Computed values

Compound; Symmetry; Method; Calculated band gap E_g [eV]
LiAg2NbSe3S; Cm; PBE0; 2.85
BaTlSe6I; P-6m2; HSE; 0.00